Ag1 Hf1 Ta1 [P4/nmm, tetragonal]; DFT (PBEsol); basal-plane ρλ 8.082 10⁻¹⁶ Ω m²; ρ × λ parallel to the c axis 17.32 10⁻¹⁶ Ω m²; polycrystalline Poisson's ratio ν (Hill average) 0.319; longitudinal wave velocity of the polycrystalline aggregate 4.082 km/s; transverse sound velocity v_t of the polycrystalline aggregate 2.104 km/s; Θ_D (elastic) 265.9 K
Ir2InSn [P4/mmm]; DFT (PBEsol); basal-plane ρλ 17.35 10⁻¹⁶ Ω m²; ρ × λ parallel to the c axis 7.585 10⁻¹⁶ Ω m²; polycrystalline Poisson's ratio ν (Hill average) 0.367; longitudinal wave velocity of the polycrystalline aggregate 4.245 km/s; transverse sound velocity v_t of the polycrystalline aggregate 1.946 km/s; Θ_D (elastic) 255.2 K
Ca2 Sr1 Zn1 [P4mm, tetragonal]; r2SCAN meta-GGA; basal-plane ρλ 17.99 10⁻¹⁶ Ω m²; ρ × λ parallel to the c axis 15.32 10⁻¹⁶ Ω m²
TiNb2CN2 [I4mm]; DFT (PBEsol); basal-plane ρλ 5.386 10⁻¹⁶ Ω m²; ρ × λ parallel to the c axis 22.82 10⁻¹⁶ Ω m²; polycrystalline Poisson's ratio ν (Hill average) 0.252; longitudinal wave velocity of the polycrystalline aggregate 8.727 km/s; transverse sound velocity v_t of the polycrystalline aggregate 5.028 km/s; Θ_D (elastic) 763.1 K
Ba4 Ge1 P1 [P4/mmm, tetragonal]; DFT (PBEsol); basal-plane ρλ 33.39 10⁻¹⁶ Ω m²; ρ × λ parallel to the c axis 34.44 10⁻¹⁶ Ω m²; polycrystalline Poisson's ratio ν (Hill average) 0.338; longitudinal wave velocity of the polycrystalline aggregate 2.924 km/s; transverse sound velocity v_t of the polycrystalline aggregate 1.448 km/s; Θ_D (elastic) 143.7 K
Ag [Fm-3m], +3% biaxial strain in the (111) plane; DFT (PBEsol); basal-plane ρλ 8.690 10⁻¹⁶ Ω m²; ρ × λ parallel to the c axis 8.292 10⁻¹⁶ Ω m²; average in-plane stress (tensile positive) 4.962 GPa
LaPtNiGa [R3m]; r2SCAN meta-GGA; basal-plane ρλ 9.841 10⁻¹⁶ Ω m²; ρ × λ parallel to the c axis 16.40 10⁻¹⁶ Ω m²
BaCaLa2Cu [P4/mmm]; DFT (PBEsol); basal-plane ρλ 26.40 10⁻¹⁶ Ω m²; ρ × λ parallel to the c axis 15.61 10⁻¹⁶ Ω m²; polycrystalline Poisson's ratio ν (Hill average) 0.297; longitudinal wave velocity of the polycrystalline aggregate 3.106 km/s; transverse sound velocity v_t of the polycrystalline aggregate 1.669 km/s; Θ_D (elastic) 166.2 K
Si1 Ti1 [P4/mmm, tetragonal]; r2SCAN meta-GGA; basal-plane ρλ 9.788 10⁻¹⁶ Ω m²; ρ × λ parallel to the c axis 9.574 10⁻¹⁶ Ω m²
C3 Hf1 Nb1 Ti1 [I4mm, tetragonal]; DFT (PBEsol); basal-plane ρλ 13.16 10⁻¹⁶ Ω m²; ρ × λ parallel to the c axis 11.88 10⁻¹⁶ Ω m²; polycrystalline Poisson's ratio ν (Hill average) 0.201; longitudinal wave velocity of the polycrystalline aggregate 7.869 km/s; transverse sound velocity v_t of the polycrystalline aggregate 4.812 km/s; Θ_D (elastic) 709.4 K
Al1 Cu1 La1 [P4/nmm, tetragonal]; DFT (PBEsol); basal-plane ρλ 10.65 10⁻¹⁶ Ω m²; ρ × λ parallel to the c axis 25.82 10⁻¹⁶ Ω m²; polycrystalline Poisson's ratio ν (Hill average) 0.356
C1 Sn1 Zr2 [R-3m, rhombohedral], with the lattice vectors of Ti2CSn; r2SCAN meta-GGA; basal-plane ρλ 12.50 10⁻¹⁶ Ω m²; ρ × λ parallel to the c axis 16.13 10⁻¹⁶ Ω m²
Cu1 Si1 Y1 [P-6m2, hexagonal]; DFT (PBEsol); basal-plane ρλ 21.54 10⁻¹⁶ Ω m²; ρ × λ parallel to the c axis 6.092 10⁻¹⁶ Ω m²
W, +0.5% [111] uniaxial strain; optB86b-vdW; basal-plane ρλ 8.135 10⁻¹⁶ Ω m²; ρ × λ parallel to the c axis 8.109 10⁻¹⁶ Ω m²; strain energy E_s 0.391 meV atom⁻¹; uniaxial stress (+ tensile, − compressive) 1.690 GPa
Ir2 Ru1 [I4/mmm, tetragonal]; DFT (PBEsol); basal-plane ρλ 4.108 10⁻¹⁶ Ω m²; ρ × λ parallel to the c axis 5.851 10⁻¹⁶ Ω m²
Cu3 Ir1 [P-6m2, hexagonal]; DFT (PBEsol); basal-plane ρλ 5.929 10⁻¹⁶ Ω m²; ρ × λ parallel to the c axis 10.68 10⁻¹⁶ Ω m²; polycrystalline Poisson's ratio ν (Hill average) 0.336; longitudinal wave velocity of the polycrystalline aggregate 4.962 km/s; transverse sound velocity v_t of the polycrystalline aggregate 2.465 km/s; Θ_D (elastic) 356.6 K
Lu1 Sc1 Se2 [P4/mmm, tetragonal]; r2SCAN meta-GGA; basal-plane ρλ 9.717 10⁻¹⁶ Ω m²; ρ × λ parallel to the c axis 9.826 10⁻¹⁶ Ω m²
Co1 Si2 Zr1 [R-3m, rhombohedral]; AM05; basal-plane ρλ 9.555 10⁻¹⁶ Ω m²; ρ × λ parallel to the c axis 17.23 10⁻¹⁶ Ω m²
γ-TiAl [P4/mmm]; r2SCAN meta-GGA; basal-plane ρλ 8.517 10⁻¹⁶ Ω m²; ρ × λ parallel to the c axis 10.74 10⁻¹⁶ Ω m²
NbTiC2 [P4/mmm]; DFT (PBEsol); basal-plane ρλ 9.591 10⁻¹⁶ Ω m²; ρ × λ parallel to the c axis 9.379 10⁻¹⁶ Ω m²
Co1 W1 [P4/mmm, tetragonal]; DFT-LDA; basal-plane ρλ 7.054 10⁻¹⁶ Ω m²; ρ × λ parallel to the c axis 8.533 10⁻¹⁶ Ω m²
As1 Ga1 Hf1 [P4/nmm, tetragonal]; DFT (PBEsol); basal-plane ρλ 9.586 10⁻¹⁶ Ω m²; ρ × λ parallel to the c axis 10.49 10⁻¹⁶ Ω m²; polycrystalline Poisson's ratio ν (Hill average) 0.319; longitudinal wave velocity of the polycrystalline aggregate 4.247 km/s; transverse sound velocity v_t of the polycrystalline aggregate 2.191 km/s; Θ_D (elastic) 277.5 K
Ge2 Pd1 Y1 [R-3m, rhombohedral]; r2SCAN meta-GGA; basal-plane ρλ 20.23 10⁻¹⁶ Ω m²; ρ × λ parallel to the c axis 19.02 10⁻¹⁶ Ω m²
Hf1 Mo1 Ni1 Ti1 [P4mm, tetragonal], with the lattice vectors of HfTiMoPd; r2SCAN meta-GGA; basal-plane ρλ 8.888 10⁻¹⁶ Ω m²; ρ × λ parallel to the c axis 16.57 10⁻¹⁶ Ω m²